First-principles data

formula & symmetry & system & theory & result \\
\hline
hexagonal silicon carbide & P6₃mc & substitutional N on the C site at the C-core vacancy-type Frank partial, 4H polytype, b = 1/4[0001], u = ⟨11-20⟩, stacking-fault plane (0001), lowest-energy core model found, linear defect density 1 per 12.3 Å & r2SCAN & d_NN(N), bulk, q = +1 1.91 Å; Lowdin charge of N, bulk defect in charge state +1 -0.87 e \\
cubic germanium & Fd3̄m & N on an interstitial site at the Shockley partial with a 90° angle between Burgers vector and dislocation line, Burgers vector 1/6⟨112⟩, line along ⟨110⟩, glide plane (111), core structure: glide set, with the double-period reconstruction, one defect per 16.1 Å of line & r2SCAN & shortest bond length of N at the dislocation core in the -1 charge state 1.89 Å; Löwdin Q(N), core site, charge state -1 -0.79 e; distance from the dislocation core center to the most stable site, q = -1 1.2 Å; excess Voronoi volume, in the undecorated dislocation core, of the lowest-energy site for defect charge -1 2.2 % \\
cubic gallium arsenide & F4̄3m & As-site N in the core of the 90° As-core Shockley partial, Burgers vector 1/6⟨112⟩, line along ⟨110⟩, glide plane (111), core structure: glide set, with the double-period reconstruction, one defect per 16.0 Å of line & r2SCAN & shortest bond length of N at the dislocation core in the 0 charge state 2.00 Å; Löwdin Q(N), core site, charge state 0 -0.73 e; distance from the dislocation core center to the most stable site, q = 0 4.3 Å; excess Voronoi volume, in the undecorated dislocation core, of the lowest-energy site for defect charge 0 -6.0 % \\
cubic zinc selenide & F4̄3m & nitrogen on the selenium sublattice at the Zn-core 30° Shockley partial dislocation, Burgers vector 1/6⟨112⟩, line along ⟨110⟩, glide plane (111), core structure: glide set, unreconstructed, one defect per 16.0 Å of line & r2SCAN & shortest bond length of N at the dislocation core in the -1 charge state 1.90 Å; Löwdin Q(N), core site, charge state -1 -1.63 e; distance from the dislocation core center to the most stable site, q = -1 2.5 Å; excess Voronoi volume, in the undecorated dislocation core, of the lowest-energy site for defect charge -1 -1.7 % \\